Calculated properties

ZrSe2 (space group P6_3/mmc, no. 194) | r2SCAN+D3(BJ) | relative total energy (P42/nmc phase taken as zero): -105.0 meV per atom
ZrS2 (space group P-3m1, no. 164) | PET-MAD-S 1.6+D3(BJ) (machine-learned potential) | relative total energy (P42/nmc phase taken as zero): -228.2 meV per atom